Simulation summary

[r2SCAN+rVV10] Cl/Ir(100) (single adatom) (remark: not checked against measurements): ΔE_ads from the free atom (negative = exothermic) = -3.668 eV